Computed values

formula	symmetry	case	functional	remark	vacuum work function [eV]
CeAl	-	(110) film, about 9 Å thick, with Y for the outermost Ce	r²SCAN	doubtful	2.93
monoclinic CrMo8W2 (100)	C2/m, #12	7.6 Å film	MS1	-	4.21
tetragonal Al4Ni5Sc (110)	P4/mmm, #123	8.2 Å film	r²SCAN	-	4.36
tetragonal BrClCuO2Sr2 (100)	I4mm, #107	5.9 Å film	HSE06	doubtful	4.60
orthorhombic Si6TaTi2 (001)	C222, #21	19.6 Å film	r²SCAN	-	3.83
ScSbTe	Pnma	(010) surface, 4.0 Å film	optPBE-vdW	-	4.72
triclinic BaGa2Ni3 (100)	P-1, #2	8.2 Å film	vdW-DF	-	2.31
trigonal AlHf2Ni4Zn (10-10)	P-3m1, #164	7.0 Å film	r2SCAN+rVV10	-	3.97